perturbation theory (r²SCAN) run on TiCdCu₂Te₄ in P-42m, temperature: 600, bands: hse06, carriers: holes, doping: 19 finished: ion-clamped dielectric constant passed to AMSET = 9.0
perturbation theory (r²SCAN) run on NbSeBr3 in P2/c finished: ion-clamped dielectric constant passed to AMSET = 5.4
perturbation theory (r²SCAN) run on GeSbS in Pnna, temperature: 600, bands: hse06, carriers: electrons, doping: 19 finished: ion-clamped dielectric constant passed to AMSET = 8.4
perturbation theory (r²SCAN) run on rock-salt magnesium telluride, temperature: 600, bands: hse06, carriers: electrons, doping: 19 finished: ion-clamped dielectric constant passed to AMSET = 7.5
perturbation theory (r²SCAN) run on sulvanite-type copper vanadium telluride, temperature: 600, bands: hse06, carriers: holes, doping: 19 finished: ion-clamped dielectric constant passed to AMSET = 10.1
perturbation theory (r²SCAN) run on BiHgSrNa in P4₂/mmc, temperature: 300, bands: hse06, carriers: holes, doping: 19 finished: ion-clamped dielectric constant passed to AMSET = 22.5
perturbation theory (r²SCAN) run on AuS (gold monosulfide) in P2₁/c, temperature: 600, bands: hse06, carriers: holes, doping: 19 finished: ion-clamped dielectric constant passed to AMSET = 15.6
perturbation theory (r²SCAN) run on PbSn3Se4 in P21/m, temperature: 900, bands: hse06, carriers: electrons, doping: 19 finished: ion-clamped dielectric constant passed to AMSET = 15.0